When MnCo (Pm3̄m) (+1.5% [001] uniaxial strain) is calculated with MS1, the net magnetic moment is 2.04 μB/atom.
We ran rVV10 on α-oxygen (O) (initial space group C2/c) (remark: doubtful) and found that its volume is 16.9 Å³/atom.
We ran r2SCAN on VMoN₂ (P6̄m2) and found that its elastic Debye temperature is 862.5 K.
We ran r2SCAN on WCo₇ (Fm3̄m) and found that its formation energy is 0.15 eV/atom.
We ran r2SCAN on Mn3Fe2Pd (P3m1) (remark: not the ground state) and found that its density is 7.458 g/cm³, its mean distance to the nearest neighbour is 2.665 Å, its lattice constant a is 2.738 Å, its lattice constant c is 13.13 Å and its mean distance from the Pd site to its 12 nearest neighbours is 2.709 Å.
We ran HSE06 on DyNbO₄ (C2/c) and found that its net magnetic moment is 0.83 μB/atom.
We ran HSE06 on NaBSe₂ (I4̄2d) and found that its calculated band gap is 3.42 eV.
When Pd₅Mg (C2/m) is calculated with PET-OMat-S (machine-learned potential), the shear modulus (Hill average) is 45.24 GPa, the Young's modulus (Hill average) is 122.4 GPa, the Poisson's ratio (Hill average) is 0.352, the longitudinal speed of sound in a polycrystal is 4.470 km/s, the transverse speed of sound in a polycrystal is 2.135 km/s and the elastic Debye temperature is 286.6 K.